DFT results

compound; symmetry; system; method; remark; average DOS within approximately ±0.4 eV of the Fermi level [states/eV per atom]
MoReS3Te; Pm; P substituting for S (site 1 of 3), 8.33% P; HSE06+D3(BJ); doubtful: the cells may differ in a second way, such as a distortion that only some of them made, so their differences needn't come from the stated change; 0.201
tetragonal ScZr9In2; No. 123; tin substitutional on indium (Sn_{In}), 1 out of 4; MS-B86bl; -; 1.132
monoclinic Sr2Pt4Si3; No. 5; neutral silicon antisite on the platinum site (Si_{Pt}) (3-fold site), cell size N_atoms = 36; r²SCAN; -; 0.482
triclinic Ca3RhZn3; No. 2; -; SG4; -; 0.598